1. aqueous cleavage of the Si-O bond of Si(OH)2-O in the ring Si(OH)2O(Si(OH)2O)3 (a cluster model of SiO2) by HF2⁻, 3 added explicit waters, c(etchant) = 1 mol/L, along the associative path: ωB97M-V/SMD//B3LYP-D4 (remark: this method missed its lab check; the change with temperature is unreliable) largest free energy barrier at 80 °C measured from the reactants or any preceding minimum 46.9 kJ/mol, log10 of the per-bond transition state theory rate in s⁻¹ at 80 °C in 1 M etchant 5.9
2. gaseous AlMe(iPr), name: isopropyl(methyl)aluminium: binary-encounter-Bethe (BEB) theory on Hartree-Fock orbitals with an ωB97M-V threshold (remark: not checked against measurements) 50 eV total electron ionisation (EI) cross-section 14.5 Å², 70 eV total electron ionisation (EI) cross-section 15.0 Å², 100 eV total electron ionisation (EI) cross-section 14.2 Å², 200 eV total electron ionisation (EI) cross-section 10.9 Å², 500 eV total electron ionisation (EI) cross-section 6.21 Å², 1000 eV total electron ionisation (EI) cross-section 3.72 Å²